When the band of the antisymmetric Ti-N stretch of NH bonded to three Ti (mixed with the Ti-N stretch of NH bonded to three Ti; 19 modes per cell) on TiN(111) (1 ML NH on the next-layer N sites) (cell area 0.9 nm²) is calculated with rev-vdW-DF2 (remark: an idealized termination), the average interatomic distance in the bonds that stretch is 2.037 Å.

When the band of the O-H stretch of OH bonded to Ru (one mode per cell) at the reacting site after the step O-Ru(C5H5)(CO)2* + H2O → O-Ru(OH)(CO)2* + CpH (earlier: RuCpEt(CO)2 binds at O-H and loses Et as C2H6) on Q³ α-cristobalite SiO2(101) surface (4.9 SiOH nm⁻²) (cell area 1.6 nm²) is calculated with r2SCAN+rVV10 (remark: the product may have lower forms), the average interatomic distance in the bonds that stretch is 0.961 Å and the longitudinal Cartesian force constant between the bonded atoms is 50.4 eV/Å².

When the band of the O-H stretch of OH bonded to two Al (2 modes per cell) at the reacting site after the step O-H* + O-SiMe2(NMe2)* → (O)2SiMe2* + HNMe2 (earlier: SiMe2(NMe2)2 binds at O-H and loses NMe2 as HNMe2) on hydroxylated α-Al2O3(0001) surface with 15.3 bridging OH groups per nm² (cell area 1.4 nm²) is calculated with r2SCAN+rVV10 (remark: the product may have lower forms), the average interatomic distance in the bonds that stretch is 0.957 Å and the longitudinal Cartesian force constant between the bonded atoms is 51.0 eV/Å².

We ran GGA-PBEsol on the band of the symmetric Ru-O stretch of O bonded to three Cu and Ru (mixed with the antisymmetric Cu-O stretch of O bonded to three Cu and Ru; one mode per cell) at the reacting site after the step RuO4 → RuO3* + O* on clean (111) surface of copper (cell area 0.9 nm²) (remark: the product may have lower forms) and found that its average interatomic distance in the bonds that stretch is 1.873 Å.

We ran r2SCAN+rVV10 on the band of the Mo-O stretch of O bonded to Mo (one mode per cell) at the reacting site after the step O-H* + O-MoO2Cl* → (O)2MoO2* + HCl (earlier: MoO2Cl2 binds at O-H and loses Cl as HCl) on (-111) facet of monoclinic HfO2 hydroxylated to 2.3 terminal and 2.3 bridging OH sites per nm² (cell area 1.3 nm²) (remark: other bonds also changed, which the equation doesn't show; the product may have lower forms) and found that its average interatomic distance in the bonds that stretch is 1.684 Å and its longitudinal Cartesian force constant between the bonded atoms is 49.9 eV/Å².

We ran r2SCAN+rVV10 on the band of the Ir-Si stretch of Si bonded to three C and Ir (mixed with the skeletal bend at Si bonded to three C and Ir; one mode per cell) at the reacting site after the step SiHMe3 → SiMe3* + H* on clean (111) surface of iridium (cell area 1.0 nm²) (remark: the product may have lower forms) and found that its average interatomic distance in the bonds that stretch is 2.422 Å, its longitudinal Cartesian force constant between the bonded atoms is 5.2 eV/Å² and its weight of the assigned motion in the band is 49 %.

We ran r2SCAN+rVV10 on the band of the antisymmetric Si-C stretch of CH3 bonded to Si (mixed with the rock of CH3 bonded to Si; 2 modes per cell) at the reacting site after the step Si-H* + SiMe3(NMe2) → Si-SiMe3* + HNMe2 on H-terminated Si0.5Ge0.5(100)-(2×1) (one H per dimer atom) (cell area 1.2 nm²) (remark: one random arrangement of the alloy; the product may have lower forms) and found that its average interatomic distance in the bonds that stretch is 1.873 Å, its longitudinal Cartesian force constant between the bonded atoms is 14.1 eV/Å² and its weight of the assigned motion in the band is 53 %.

We ran r2SCAN+rVV10 on the band of the Al-O stretch of OH bonded to Al (mixed with the bend of OH bonded to Al; 3 modes per cell) at the reacting site before the step O-H* + Hf(NMe2)4 → O-Hf(NMe2)3* + HNMe2 on AlN(10-10) surface with each top-layer Al capped by one OH and each top-layer N by one H (cell area 0.9 nm²) and found that its average interatomic distance in the bonds that stretch is 1.735 Å, its longitudinal Cartesian force constant between the bonded atoms is 19.3 eV/Å² and its weight of the assigned motion in the band is 70 %.

When the band of the C-H stretch of CH3 bonded to three Mo (one mode per cell) at the reacting site after the step OMe* → O* + CH3* (earlier: OMe is adsorbed alone) on clean (110) surface of molybdenum (cell area 1.1 nm²) is calculated with rev-vdW-DF2 (remark: the product may have lower forms), the average interatomic distance in the bonds that stretch is 1.106 Å.

When the band of the antisymmetric C-H stretch of CH3 bonded to C (2 modes per cell) at the reacting site after the step N-H* + Si(nPr)(OMe)3 → N-Si(nPr)(OMe)2* + MeOH on β-phase Si3N4 (0001) surface with areal densities of 6.0 NH2/nm² and 6.0 NH/nm² (cell area 1.5 nm²) is calculated with rev-vdW-DF2 (remark: the product may have lower forms), the average interatomic distance in the bonds that stretch is 1.103 Å.

When the band of the O-H stretch of weakly hydrogen-bonded OH bonded to Ge and Hf (one mode per cell) at the reacting site after the step O-H* + HfCl4 → O-HfCl3* + HCl on Ge(100)-2×1 saturated with one OH and one H per dimer (OH groups aligned on one side of the row) (cell area 1.3 nm²) is calculated with r2SCAN+rVV10 (remark: the product may have lower forms), the average interatomic distance in the bonds that stretch is 0.972 Å, the longitudinal Cartesian force constant between the bonded atoms is 44.9 eV/Å² and the hydrogen-bonding distance r(H···Cl) is 2.42 Å.

When the band of the symmetric C-H stretch of CH3 bonded to Si (one mode per cell) at the reacting site after the step SiH3CH3(g) → SiH2CH3* + H* (at the two atoms of one dimer (bare Si and bare Si)) on clean Si0.25Ge0.75(001) with the 2×1 reconstruction (cell area 2.5 nm²) is calculated with GGA-PBEsol (remark: the product may have lower forms), the average interatomic distance in the bonds that stretch is 1.103 Å.

When the band of the O-H stretch of OH bonded to three La (2 modes per cell) at the reacting site before the step O-H* + SiMe3(NMe2) → O-SiMe3* + HNMe2 on hydroxylated hexagonal La2O3(0001) with 10.0 × 10¹⁴ OH per cm² (cell area 1.2 nm²) is calculated with r2SCAN+rVV10 (remark: one of several forms of this termination), the average interatomic distance in the bonds that stretch is 0.961 Å and the longitudinal Cartesian force constant between the bonded atoms is 50.1 eV/Å².

When the band of the symmetric W-O stretch of O bonded to Mo and two W (mixed with the Mo-O stretch of O bonded to Mo and two W; one mode per cell) at the reacting site before the step MoO2Cl* → MoO2* + Cl* (earlier: MoO2Cl2 dissociates at its bond to Cl) on bare W(110) (1.1 nm² cell) is calculated with GGA-PBEsol (remark: other bonds also changed, which the equation doesn't show), the average interatomic distance in the bonds that stretch is 2.068 Å.

When the band of the O-H stretch of OH bonded to three Mg (9 modes per cell) at the reacting site before the step O-H* + Hf(NMe2)4 → O-Hf(NMe2)3* + HNMe2 on MgO(111) surface carrying 13.1 bridging OH groups per nm² (cell area 0.9 nm²) is calculated with r2SCAN+rVV10, the average interatomic distance in the bonds that stretch is 0.954 Å and the longitudinal Cartesian force constant between the bonded atoms is 52.6 eV/Å².

We ran rev-vdW-DF2 on the band of the Mo-O stretch of O bonded to Mo and Zr (one mode per cell) at the reacting site after the step O-H* + MoO2Cl2 → O-MoO2Cl* + HCl on hydroxylated m-ZrO2(001) with 7.5 bridging OH/nm² (cell area 1.1 nm²) (remark: the product may have lower forms) and found that its average interatomic distance in the bonds that stretch is 1.759 Å.

We ran r2SCAN+rVV10 on the band of the antisymmetric C-H stretch of CH3 bonded to Ge (2 modes per cell) at the reacting site before the step CH3* + H* → CH4(g) (at two bonded surface atoms (Ge-CH3 and Ge-H)) on otherwise H-covered Si(110) (1.3 nm² cell) and found that its average interatomic distance in the bonds that stretch is 1.090 Å and its longitudinal Cartesian force constant between the bonded atoms is 31.2 eV/Å².

When the band of the C-H stretch of CH3 bonded to N (the lower in wavenumber of 2 such; 2 modes per cell) at the reacting site before the step NMe2* → NMe* + CH3* (earlier: NMe2 is adsorbed alone) on bare Ru(0001) (1.0 nm² cell) is calculated with r2SCAN+rVV10, the average interatomic distance in the bonds that stretch is 1.111 Å and the longitudinal Cartesian force constant between the bonded atoms is 24.4 eV/Å².